Relaxed structures from a DFT study of the reaction SiH3* → SiH2* + H* (decomposition of an adsorbed fragment; the group's H moves to a surface Al atom that is two bonds from its site, and its Si atom bonds to a surface As atom that is three or more bonds from its site) at two bonded surface atoms (Al-SiH3 and As-H) on otherwise clean AlAs(110)

They can include metastable forms, forms that only their symmetry keeps from distorting, and reference structures, such as a clean host or a free molecule. Many lattices were held, and may come from another functional. Learned potentials proposed many of the starting structures, and made any amorphous part.

A slab (30 Al, 30 As, 16 H and 1 Si atoms), relaxed in r2SCAN+rVV10 with the first 24 atoms held:
77
Lattice="12.0183 0 0 0 11.331 0 0 0 25" pbc="T T F"
H 0 0.912 6
H 4.006 0.912 6
H 8.012 0.912 6
H 2.003 3.366 6.041
H 6.009 3.366 6.041
H 10.015 3.366 6.041
H 0 6.578 6
H 4.006 6.578 6
H 8.012 6.578 6
H 2.003 9.031 6.041
H 6.009 9.031 6.041
H 10.015 9.031 6.041
Al 0 0 7.29
Al 4.006 0 7.29
Al 8.012 0 7.29
As 2.003 4.249 7.29
As 6.009 4.249 7.29
As 10.015 4.249 7.29
Al 0 5.665 7.29
Al 4.006 5.665 7.29
Al 8.012 5.665 7.29
As 2.003 9.915 7.29
As 6.009 9.915 7.29
As 10.015 9.915 7.29
As 0.001 1.344 9.319
As 4.01 1.343 9.319
As 8.011 1.349 9.312
Al 2.006 2.754 9.251
Al 6.009 2.764 9.265
Al 10.015 2.759 9.266
As 0.002 7.018 9.31
As 4.008 7.002 9.329
As 8.011 7.009 9.318
Al 2.013 8.424 9.267
Al 6.006 8.422 9.263
Al 10.011 8.423 9.26
As 2.004 4.178 11.259
As 6.009 4.16 11.289
As 10.01 4.159 11.296
Al 4.02 5.596 11.328
Al 8.005 5.591 11.299
Al 12.007 5.588 11.275
As 2.01 9.813 11.303
As 6.018 9.813 11.293
As 10.008 9.821 11.285
Al 0 11.233 11.281
Al 4.017 11.239 11.287
Al 8.011 11.255 11.284
Al 2.014 2.716 13.23
As 12.01 1.349 13.284
As 4.033 1.355 13.29
As 8.003 1.368 13.278
As 4.011 6.979 13.343
As 8.004 7.011 13.314
As 12.015 7.058 13.26
Al 6.012 2.827 13.38
Al 10.009 2.778 13.362
Al 2.047 8.442 13.385
Al 5.985 8.437 13.368
Al 9.992 8.456 13.359
Al 11.849 5.255 14.823
Al 0.001 10.822 14.823
Al 4.013 10.831 14.835
Al 8.008 10.85 14.824
Al 7.976 5.151 14.873
As 2.033 4.273 15.15
Al 4.191 5.61 15.397
As 6.018 3.973 15.517
As 9.985 3.972 15.53
As 2.004 9.681 15.51
As 6.016 9.675 15.497
As 10.009 9.676 15.493
H 1.844 3.332 16.316
Si 3.957 6.584 17.629
H 2.727 7.393 17.836
H 5.124 7.401 18.059
H 3.867 5.423 18.566

A slab (30 Al, 30 As, 16 H and 1 Si atoms), relaxed in r2SCAN+rVV10 with the first 24 atoms held:
77
Lattice="12.0183 0 0 0 11.331 0 0 0 25" pbc="T T F"
H 0 0.912 6
H 4.006 0.912 6
H 8.012 0.912 6
H 2.003 3.366 6.041
H 6.009 3.366 6.041
H 10.015 3.366 6.041
H 0 6.578 6
H 4.006 6.578 6
H 8.012 6.578 6
H 2.003 9.031 6.041
H 6.009 9.031 6.041
H 10.015 9.031 6.041
Al 0 0 7.29
Al 4.006 0 7.29
Al 8.012 0 7.29
As 2.003 4.249 7.29
As 6.009 4.249 7.29
As 10.015 4.249 7.29
Al 0 5.665 7.29
Al 4.006 5.665 7.29
Al 8.012 5.665 7.29
As 2.003 9.915 7.29
As 6.009 9.915 7.29
As 10.015 9.915 7.29
Al 2.005 2.754 9.25
As -0.001 1.344 9.317
As 4.008 1.344 9.318
As 8.009 1.35 9.312
Al 6.008 2.765 9.268
Al 10.014 2.759 9.265
As 0 7.019 9.31
As 4.007 7.002 9.329
As 8.01 7.008 9.318
Al 2.012 8.425 9.267
Al 6.005 8.422 9.263
Al 10.009 8.424 9.261
As 2.004 4.176 11.256
As 6.009 4.159 11.296
As 10.01 4.158 11.297
Al 4.02 5.594 11.327
Al 8.005 5.59 11.299
Al 12.007 5.587 11.276
As 2.006 9.816 11.302
As 6.017 9.814 11.292
As 10.001 9.821 11.285
Al 4.016 11.239 11.286
Al 12.012 11.231 11.279
Al 8.006 11.26 11.287
Al 2.008 2.699 13.219
As 12.001 1.341 13.283
As 4.036 1.352 13.29
As 7.996 1.374 13.285
As 4.009 6.983 13.335
As 8.001 7.013 13.311
As 12.014 7.057 13.261
Al 6.005 2.836 13.396
Al 10.007 2.78 13.364
Al 2.046 8.444 13.385
Al 5.984 8.44 13.368
Al 9.992 8.454 13.359
Al 11.849 5.254 14.826
Al 0.002 10.816 14.826
Al 4.015 10.829 14.836
Al 8.011 10.847 14.824
Al 7.972 5.162 14.879
As 2.029 4.256 15.13
Al 4.164 5.621 15.395
As 6.005 4 15.534
As 9.979 3.976 15.532
As 2.008 9.68 15.513
As 6.019 9.673 15.501
As 10.01 9.671 15.496
H 1.84 3.324 16.304
Si 3.614 6.63 17.558
H 2.165 6.982 17.607
H 4.385 7.826 17.989
H 3.815 5.571 18.591

A slab (30 Al, 30 As, 16 H and 1 Si atoms), relaxed in r2SCAN+rVV10 with the first 24 atoms held:
77
Lattice="12.0183 0 0 0 11.331 0 0 0 25" pbc="T T F"
H 0 0.912 6
H 4.006 0.912 6
H 8.012 0.912 6
H 2.003 3.366 6.041
H 6.009 3.366 6.041
H 10.015 3.366 6.041
H 0 6.578 6
H 4.006 6.578 6
H 8.012 6.578 6
H 2.003 9.031 6.041
H 6.009 9.031 6.041
H 10.015 9.031 6.041
Al 0 0 7.29
Al 4.006 0 7.29
Al 8.012 0 7.29
As 2.003 4.249 7.29
As 6.009 4.249 7.29
As 10.015 4.249 7.29
Al 0 5.665 7.29
Al 4.006 5.665 7.29
Al 8.012 5.665 7.29
As 2.003 9.915 7.29
As 6.009 9.915 7.29
As 10.015 9.915 7.29
Al 6.014 8.41 9.238
As 12.013 1.345 9.32
As 4.007 1.358 9.309
As 8.022 1.352 9.312
Al 1.993 2.754 9.258
Al 6.018 2.761 9.267
Al 10.018 2.769 9.27
As 4.006 7.008 9.304
As 8.02 7.002 9.334
As 12.016 6.996 9.33
Al 1.996 8.417 9.262
Al 10.024 8.426 9.272
Al 4.003 5.546 11.249
As 6.029 9.871 11.219
As 6.013 4.132 11.306
As 10.007 4.126 11.319
As 1.985 4.155 11.277
Al 8.016 5.566 11.314
Al 11.994 5.579 11.325
As 2.001 9.835 11.286
As 10.033 9.833 11.308
Al 0.014 11.28 11.315
Al 3.997 11.263 11.274
Al 8.043 11.267 11.288
Al 5.987 8.366 13.138
As 3.981 7.012 13.166
As 8.006 1.324 13.332
As 0.034 1.388 13.349
As 4.013 1.372 13.298
As 8.018 6.988 13.333
As 12.014 6.98 13.312
Al 1.973 8.421 13.327
Al 10.035 8.41 13.349
Al 2.045 2.846 13.364
Al 6.021 2.809 13.417
Al 10.029 2.801 13.437
Al 3.815 10.838 14.789
Al 11.985 10.821 14.847
Al 8.084 5.117 14.928
Al 8.089 10.789 14.862
As 2.156 4.488 15.243
Al 4.381 5.773 15.229
As 5.898 9.672 15.27
Al 11.928 5.638 15.397
As 6.048 4.012 15.516
As 10.094 4.001 15.538
As 1.935 9.595 15.526
As 10.024 9.588 15.543
H 2.204 3.547 16.429
Si 5.341 7.7 16.62
H 11.955 6.597 16.663
H 6.701 7.34 17.134
H 4.633 8.334 17.767

A slab (30 Al, 30 As, 16 H and 1 Si atoms), relaxed in r2SCAN+rVV10 with the first 24 atoms held:
77
Lattice="12.0183 0 0 0 11.331 0 0 0 25" pbc="T T F"
H 0 0.912 6
H 4.006 0.912 6
H 8.012 0.912 6
H 2.003 3.366 6.041
H 6.009 3.366 6.041
H 10.015 3.366 6.041
H 0 6.578 6
H 4.006 6.578 6
H 8.012 6.578 6
H 2.003 9.031 6.041
H 6.009 9.031 6.041
H 10.015 9.031 6.041
Al 0 0 7.29
Al 4.006 0 7.29
Al 8.012 0 7.29
As 2.003 4.249 7.29
As 6.009 4.249 7.29
As 10.015 4.249 7.29
Al 0 5.665 7.29
Al 4.006 5.665 7.29
Al 8.012 5.665 7.29
As 2.003 9.915 7.29
As 6.009 9.915 7.29
As 10.015 9.915 7.29
Al 1.999 8.415 9.248
As 12.01 1.347 9.321
As 4.012 1.358 9.31
As 8.018 1.351 9.311
Al 1.998 2.753 9.256
Al 6.022 2.764 9.271
Al 10.016 2.767 9.268
As 4.005 7.005 9.307
As 8.016 6.998 9.331
As 12.013 7.003 9.327
Al 6.012 8.416 9.258
Al 10.011 8.428 9.272
As 1.992 9.87 11.241
As 2 4.145 11.279
As 6.031 4.139 11.311
As 10.03 4.121 11.317
Al 4.03 5.542 11.254
Al 8.032 5.569 11.316
Al 12.006 5.571 11.309
As 6.016 9.843 11.269
As 9.985 9.841 11.304
Al 4.019 11.268 11.28
Al 7.992 11.297 11.308
Al 11.99 11.256 11.299
As 4.031 7.023 13.158
Al 2.01 8.355 13.165
As 4.027 1.38 13.308
As 7.971 1.411 13.323
Al 1.988 2.745 13.314
As 8.024 7.003 13.316
As 12.012 6.974 13.295
Al 6.027 8.433 13.301
Al 10.041 8.415 13.338
As 0.01 1.285 13.374
Al 10.011 2.791 13.43
Al 5.966 2.915 13.482
Al 4.21 10.839 14.794
Al 8.082 10.855 14.813
Al 7.941 5.178 14.938
Al 11.992 10.724 14.904
As 1.916 4.349 15.163
Al 3.939 5.821 15.271
As 2.173 9.616 15.329
Al 11.762 5.591 15.354
As 9.929 3.984 15.525
As 6.121 9.614 15.485
As 10.008 9.581 15.54
As 5.839 4.219 15.583
H 2.035 3.461 16.382
H 11.824 6.564 16.605
Si 3.025 7.743 16.719
H 1.842 7.412 17.556
H 3.943 8.525 17.593
